Computed values

We ran PBEsol on a neutral In-on-Pt antisite in BaPt4In (F-43m) (24-atom cell) and found that its mean outward shift of the defect site's first shell of neighbours is 0.002 Å and its largest shift of a host atom is 0.119 Å.

When a neutral missing Ag atom (v(Ag)) in monoclinic AgSr2Ge2 (C2/m, #12) (30-atom cell) is calculated with PBEsol, the mean outward shift of the defect site's first shell of neighbours is 0.098 Å and the largest shift of a host atom is 0.257 Å.

We ran r²SCAN on a neutral missing Al atom (v(Al)) in tetragonal SnAlAu2Ba (P4/nmm, #129) (30-atom cell) and found that its mean outward shift of the defect site's first shell of neighbours is -0.062 Å and its largest shift of a host atom is 0.592 Å.

When a neutral Sc vacancy (site 2 of 2) in Sc4Hf3ZrN8 (R-3m) (32-atom cell) is calculated with r²SCAN, the mean outward shift of the defect site's first shell of neighbours is 0.109 Å and the largest shift of a host atom is 0.113 Å.

When a neutral S-on-C antisite defect (S(C)) in hexagonal InZr4C2S (P-6m2, #187) (32-atom cell) is calculated with r²SCAN, the mean outward shift of the defect site's first shell of neighbours is 0.142 Å and the largest shift of a host atom is 0.153 Å.

When a neutral missing Al atom (v(Al)) (site 1 of 2) in monoclinic Al4MgO7 (C2/c, #15) (48-atom cell) is calculated with HSE06, the mean outward shift of the defect site's first shell of neighbours is 0.169 Å and the largest shift of a host atom is 0.372 Å.

We ran r²SCAN on a neutral missing Ge atom (v(Ge)) in hexagonal GaCo3Ge2 (P6/mmm, #191) (36-atom cell) and found that its mean outward shift of the defect site's first shell of neighbours is -0.082 Å and its largest shift of a host atom is 0.091 Å.

When a neutral missing Ca atom (v(Ca)) in tetragonal InNi4Ca2Si3 (P-4m2, #115) (30-atom cell) is calculated with r²SCAN, the mean outward shift of the defect site's first shell of neighbours is -0.027 Å and the largest shift of a host atom is 0.091 Å.